rev-vdW-DF2 predicts that the reaction Al(CH3CH(CH2)CH3)2(CH3)* → Al(CH3CH(CH2)CH3)2* + CH3* on Al-terminated D023-ZrAl3(110) has a transition-state Al–C bond length for the bond being broken of 2.65 Å, an abs(ν_imag) at the TS, rigid slab of 40 1/cm, a Bader charge on the adsorbate in the transition state (net) of -1.10 e and a zero-point energy contribution to the forward activation barrier of -0.01 eV.

rev-vdW-DF2 gives the reaction Al(Me-amd)(C2H5)* → Al(Me-amd)* + C2H5* on Al/Cu-terminated θ-CuAl2(101) (Me-amd: N,N'-dimethylacetamidinate) a transition-state Al–C bond length for the bond being broken of 2.53 Å, an abs(ν_imag) at the TS, rigid slab of 67 1/cm, a Bader charge on the adsorbate in the transition state (net) of 0.35 e and a zero-point energy contribution to the forward activation barrier of -0.02 eV.

rev-vdW-DF2 gives Al(CH3)2Cl2* → Al(CH3)Cl2* + CH3* on the Al/Cu-terminated η2-CuAl(001) surface, indexed with b < c < a a transition-state Al–C bond length for the bond being broken of 2.53 Å, an abs(ν_imag) at the TS, rigid slab of 105 1/cm, a Bader charge on the adsorbate in the transition state (net) of -1.29 e and a zero-point energy contribution to the forward activation barrier of -0.01 eV.

rev-vdW-DF2 gives the reaction Al(CH3)3F* + RuF4* → Al(CH3)2F* + Ru(CH3)F4* on the Al/Ru-terminated RuAl(110) surface (remark: the path may not begin at the reactant's pose; further bonds break past the saddle) a transition-state Al–C bond length for the bond being broken of 2.22 Å, a TS C···Ru distance (bond formation) of 2.41 Å, an abs(ν_imag) at the TS, rigid slab of 362 1/cm, a Bader charge on the adsorbate in the transition state (net) of -2.56 e and a zero-point energy contribution to the forward activation barrier of 0.02 eV.

rev-vdW-DF2 gives the reaction Al(C2H5)* → Al* + C2H5* on Al-terminated NiAl(100) (remark: the barrier may be too low, as DFT didn't follow the whole path) a transition-state Al–C bond length for the bond being broken of 2.70 Å, an abs(ν_imag) at the TS, rigid slab of 8 1/cm, a Bader charge on the adsorbate in the transition state (net) of -0.67 e and a zero-point energy contribution to the forward activation barrier of -0.05 eV.